Simulation summary

Calculations on tetragonal MgNiPt6 (space group P4/mmm) with DFT-r2SCAN yield an enthalpy of formation of -0.35 eV atom⁻¹.